Calculations on a Ga atom (bonded to 4 O; 3.10 Å from the defect) at an O vacancy holding one H (charge -1; as H on metal; the missing O was bonded to 2 In and 1 Ga; nearest metals Ga at 1.7 Å, In at 1.8 Å, In at 2.2 Å, Ga at 3.1 Å and Ga at 3.4 Å) in a-In–Ga–Zn–O with cation ratio In:Ga:Zn = 3:2:1 with r2SCAN (remark: such values missed their lab check; a learned potential made the glass; it may ionize in a larger cell; metals trap two of the electrons, and in HSE06 such forms are almost never as stable as charge +1) yield a C_Q (e²qQ/h) of ⁷¹Ga of -18.8 MHz and an asymmetry parameter η of the electric field gradient tensor of 0.53.
With r2SCAN, we obtain for a Ga atom (bonded to 5 O; 2.98 Å from the defect) at an O vacancy holding one H (charge -1; as H on metal; the missing O was bonded to 2 In and 1 Ga; nearest metals Ga at 1.9 Å, In at 2.1 Å, In at 2.3 Å, In at 3.2 Å and Ga at 3.3 Å) in amorphous ternary oxide containing indium and gallium in a mole ratio of 2 to 1 (remark: such values missed their lab check; a learned potential made the glass; metals trap two of the electrons, and in HSE06 such forms are almost never as stable as charge +1) a C_Q (e²qQ/h) of ⁷¹Ga of 9.6 MHz and an asymmetry parameter η of the electric field gradient tensor of 0.34.
Calculations on a Ga atom (bonded to 5 O and 1 H; to 6 O without the defect; 2.19 Å from the defect) at an O vacancy holding one H (charge -1; as H on metal; the missing O was bonded to 3 Ga; nearest metals Ga at 2.0 Å, Ga at 2.2 Å, Ga at 2.2 Å, Ga at 3.4 Å and In at 3.5 Å) in amorphous In-Ga oxide (In:Ga = 1:5) with HSE06 on r2SCAN geometries (remark: such values missed their lab check; a learned potential made the glass; it may ionize in a larger cell; metals trap two of the electrons, and in HSE06 such forms are almost never as stable as charge +1) yield a C_Q (e²qQ/h) of ⁷¹Ga of -15.4 MHz.
With r2SCAN, we obtain for a Ga atom (bonded to 4 O; 3.76 Å from the defect) at an O vacancy holding one H (charge -1; as H on metal; the missing O was bonded to 2 Ga and 1 Zn; nearest metals Ga at 1.6 Å, Zn at 1.8 Å, Ga at 3.1 Å, Zn at 3.4 Å and Ga at 3.5 Å) in amorphous ternary oxide containing gallium and zinc in a mole ratio of 2 to 1 (remark: such values missed their lab check; a learned potential made the glass; metals trap two of the electrons) a C_Q (e²qQ/h) of ⁷¹Ga of -7.6 MHz and an asymmetry parameter η of the electric field gradient tensor of 0.23.
Calculations on a Ga atom (bonded to 4 O; 3.52 Å from the defect) at interstitial H (charge -1; as a hydroxyl; nearest metals Zn at 2.3 Å, Zn at 2.5 Å, Zn at 2.8 Å, Zn at 3.0 Å and Zn at 3.4 Å) in amorphous Ga-Zn oxide (Ga:Zn = 1:5) with r2SCAN (remark: such values missed their lab check; a learned potential made the glass; metals trap two of the electrons, and in HSE06 such forms are almost never as stable as charge +1; includes a lasting rearrangement of the glass) yield a C_Q (e²qQ/h) of ⁷¹Ga of 14.2 MHz and an asymmetry parameter η of the electric field gradient tensor of 0.35.
Calculations on a Ga atom (bonded to 4 O; 3.07 Å from the defect) at interstitial H (charge +1; as a hydroxyl; nearest metals Ga at 2.4 Å, In at 2.8 Å, Ga at 2.8 Å, In at 3.0 Å and Ga at 3.1 Å) in amorphous ternary oxide containing indium and gallium in a mole ratio of 1 to 2 with r2SCAN (remark: such values missed their lab check; a learned potential made the glass) yield a C_Q (e²qQ/h) of ⁷¹Ga of -11.3 MHz and an asymmetry parameter η of the electric field gradient tensor of 0.85.
Calculations on a Ga atom (bonded to 4 O; 3.88 Å from the defect) at an O vacancy (charge 0; the missing O was bonded to 3 Ga; nearest metals Ga at 1.6 Å, Ga at 1.7 Å, Ga at 2.4 Å, Zn at 3.0 Å and Zn at 3.4 Å) in amorphous ternary oxide containing gallium and zinc in a mole ratio of 1 to 1 with HSE06 on r2SCAN geometries (remark: such values missed their lab check; a learned potential made the glass) yield a C_Q (e²qQ/h) of ⁷¹Ga of 23.3 MHz.
With HSE06 on r2SCAN geometries, we obtain for a Ga atom (bonded to 4 O; 2.58 Å from the defect) at an O vacancy holding two H (charge +2; as one H on metal and a hydroxyl; the missing O was bonded to 1 In, 1 Ga and 1 Zn; nearest metals Ga at 2.1 Å, Zn at 2.2 Å, In at 2.7 Å, Ga at 2.8 Å and Zn at 3.1 Å) in a-In–Ga–Zn–O with cation ratio In:Ga:Zn = 1:4:1 (remark: such values missed their lab check; a learned potential made the glass) a C_Q (e²qQ/h) of ⁷¹Ga of 22.7 MHz.